Simulation summary

At the r2SCAN level, the C_i–S_Cu defect pair in cubic Cu [Fm-3m] (4.03 Å pair in a 108-site cell, 1 host atom common to both first shells, C–Cu coordination number 6) (remark: not checked against measurements; may not be converged with the k-mesh) shows a binding energy (positive if they attract) of -0.022 eV. At the ωB97M-V/SMD//B3LYP-D4 level, the second transition state in the aqueous cleavage of the Si-N bond of Si(NHSiH3)2(NH2)-NH2 (a cluster model of silicon nitride) by HF2⁻ (3 further explicit waters, etchant at 1 mol/L, associative path; at this point: Si-N breaks) shows a Si-N Wiberg bond order (bond to the leaving group) of 0.12, an intrinsic atomic orbital charge on the central Si of 1.81 e and an intrinsic atomic orbital charge on the leaving N of -0.84 e. At the scalar-relativistic r2SCAN level, a pair of neutral Zn and Te atoms in vacuum (state: lowest found, energy reference: free atoms) (remark: not checked against measurements) shows an interaction energy (0.7 Å apart) of 735.4 eV, an interaction energy (0.8 Å apart) of 448.8 eV, an interaction energy (0.9 Å apart) of 272.5 eV, an interaction energy (1 Å apart) of 165.9 eV, an interaction energy (1.1 Å apart) of 102.6 eV and an interaction energy (1.2 Å apart) of 64.51 eV. According to r2SCAN+rVV10, HNEt2 adsorbed on bare Ge(100), with buckled dimers (p(2×2)) (adsorbed as the whole molecule, 0.78 per square nanometre) has a deformation energy of the surface of 0.17 eV, a deformation energy of the adsorbate of 0.15 eV, an interaction energy of the deformed adsorbate and surface of -1.95 eV and a nonlocal dispersion term of the adsorption energy of -0.37 eV. At the r2SCAN with a full core hole level, an O atom (neighbours Ga at 1.84 Å (which has 4 O), Zn at 2.19 Å (4 O), In at 2.26 Å (5 O), In at 2.35 Å (5 O); 2.91 Å from the defect) at an O vacancy (charge 0; the missing O was bonded to 2 In, 1 Ga and 1 Zn; nearest metals Ga at 1.7 Å, In at 2.0 Å, In at 2.2 Å, Zn at 2.2 Å and Zn at 3.1 Å) in amorphous InGaZnO_x (In/Ga/Zn molar ratio 2/1/1) (broadened by 1 eV, energy scale aligned to the experimental peak of ZnO) (remark: such values missed their lab check; a learned potential made the glass; it may ionize in a larger cell) shows an onset of the O K-edge absorption (where the cross-section reaches 0.25 Mb) of 531.48 eV, a centroid of the O K-edge absorption (over 528 to 548 eV) of 538.25 eV, a peak energy of the O K-edge absorption (1st of 2 peaks) of 533.8 eV and a peak energy of the O K-edge absorption (2nd of 2 peaks) of 539.3 eV. According to r2SCAN+rVV10 with PBEsol's Born charges and ε∞, a TiO2/SnO2 superlattice (rutile phase, (001) stacking) (1 and 3 cation planes in turn, stress-free, space group Cmmm, the ideal rutile cell's axes a ≤ b, single domain at 0 K and fixed strain) (remark: this method missed its lab check; undoped rutile TiO2 comes out much too soft) has a permittivity between fields of ±1 MV/cm (normal to the layers) of 18.7, a polarization induced by 1 MV/cm (normal to the layers) of 1.57 μC/cm² and an energy density stored at 1 MV/cm (normal to the layers) of 0.79 J/cm³. According to HSE06, an O vacancy holding one H in amorphous In-Zn oxide (In:Zn = 1:2) (mean over sites, Fermi level at the conduction band minimum, against ½O2 and ½H2) (remark: a learned potential made the glass; not checked against measurements) has a formation energy (charge +1) of 2.56 eV. At the LAK on r2SCAN geometries level, an O atom (neighbours Ga at 1.83 Å (which has 4 O), Zn at 1.99 Å (4 O), In at 2.06 Å (4 O); 2.72 Å from the defect) at an O vacancy (charge +1; the missing O was bonded to 3 In; nearest metals In at 1.9 Å, In at 2.0 Å, In at 2.6 Å, Ga at 2.9 Å and In at 3.1 Å) in a-InGaZnO4 at a low density of 5.53 g/cm³ (remark: a learned potential made the glass; this form is never the stable one in HSE06) shows a net s spin on the atom (in its PAW sphere) of 0.005 electrons and a net p spin on the atom (in its PAW sphere) of 0.078 electrons. According to PBE0-D3(BJ) on r2SCAN+rVV10 geometries, the reaction Si-C + HF → Si-F + H-C of one molecule with one Si-C bond in Si46N32C26H28 model of a-SiCN:H at 21 at% H (average of 3 typical bonds) (remark: barely checked against measurements; the glass is a bond-switching model; this glass's gap and easiest reactions may be those of defects; probably about 0.2 eV too low, to judge by coupled cluster on molecules; many such bonds gave no path) has a transition-state energy (relative to the free gas and the empty glass) of 1.13 eV and an activation barrier (from the molecule's lowest state beside the bond) of 1.23 eV. According to LDA, a rutile TiO2 supercell (8 formula units) containing 1 interstitial H plus 1 Al substituting for Ti (fully strained single-domain (110) epilayer on RuO2, lowest-energy configuration sampled, SG P1, axes as in ideal rutile, a ≤ b, at 0 K and constant strain) (remark: the same calculation in r2SCAN+rVV10 missed its lab check; the cell is polar, so this may be a frozen ferroelectric's response; r2SCAN+rVV10 missed a lab check of how strain shifts anatase's soft mode; undoped rutile TiO2 comes out much too soft) has a polarization induced by 1 MV/cm (normal to the film, in the softer sense) of 14.54 μC/cm² and an energy density stored at 1 MV/cm (normal to the film, in the softer sense) of 7.30 J/cm³. At the PBEsol + Boltzmann transport with electron-phonon scattering level, fluorite-type PtAl2 [Fm-3m] (remark: the same calculation in r2SCAN missed its lab check) shows a phonon-limited resistivity at 295 K of 6.59 μΩ cm and an electron mean free path at 295 K, as ρλ over the phonon-limited resistivity of 12.4 nm. At the scalar-relativistic r2SCAN level, a pair of neutral Sn and Ba atoms in vacuum (unrestricted formalism, lowest electronic state obtained) shows an expectation value of S² (1.4 Å apart) of 0.00, an expectation value of S² (1.5 Å apart) of 0.00, an expectation value of S² (1.6 Å apart) of 0.00, an expectation value of S² (1.8 Å apart) of 0.00, an expectation value of S² (2 Å apart) of 0.00 and an expectation value of S² (2.2 Å apart) of 0.00. According to r2SCAN+rVV10, the reaction O-H* + Hf(NMe2)4 → O-Hf(NMe2)3* + HNMe2 (Hf(NMe2)4 = tetrakis(dimethylamido)hafnium) at a full inhibitor layer of benzenethiol (bound by PhSH + OH* → C6H5S* + H2O; 4.2 per nm²) on a-HfO2 with an OH site density of 6.7 sites/nm² (simulation cell cross-section 1.19 nm²) (remark: not checked against measurements; a surface atom is drawn up, over an unknown barrier; one patch of a glass that a learned potential made; other bonds change too) has a reaction energy (from the separated reactants to the separated products) of 0.83 eV. At the r2SCAN+rVV10 level, the reaction MoCl5 → MoCl4* + Cl* at a full inhibitor layer of (dimethylamino)trimethylsilane (bound by SiMe3(NMe2) → SiC5H14N* + ½ H2; 2.0 per nm²) on bare cobalt(0001) (simulation cell cross-section 1.47 nm²) (remark: an unconfirmed saddle; the inhibitors move aside, over an unknown barrier) shows a Bader charge of the reacting Mo atom at the transition state of 1.24 e and a Bader charge of the reacting Cl atom at the transition state of -0.59 e. At the rev-vdW-DF2//r2SCAN+rVV10 level, the reaction Al(C2H5)2* + F* + Zn(C2H5)2(g) → Al(C2H5)3* + ZnF(C2H5)(g) at a top Al atom (originally bonded to 2 O and 2 F) on amorphous Al2O3 surface with an F coverage of 7.2 nm⁻² (1.11 nm^2 surface supercell) (remark: not checked against measurements; a state may be metastable; one patch of a glass that a learned potential made; the surface is metastable, as it has a lower form) shows a reaction energy of the ligand's uptake of 2.07 eV. According to PBEsol, Ag_2 cluster supported on a MoS2 monolayer (prior to any reaction with the substrate) (remark: the same calculation in r2SCAN+rVV10 missed its lab check) has an energy of the heaped or upright form less the flat-lying form of 0.07 eV.